Compound; Symmetry; Theory; Theoretical E_g [eV]
rhombohedral ordered In₀.₄Ga₀.₆P₀.₈Sb₀.₂; R3m; HSE06; 0.34